HfZrTiGeO8 [I-4], +1% biaxial strain parallel to (001)
functional: PET-OMAD-S (machine-learned potential)
E_strained − E_unstrained: 2.985 meV atom⁻¹
mean biaxial stress (tension positive): 4.544 GPa

VReS4, 2D sheet, +4.5% uniaxial strain along the shortest lattice vector
functional: r2SCAN
E_strained − E_unstrained: 20.90 meV atom⁻¹
uniaxial stress (tension positive): 5.026 N/m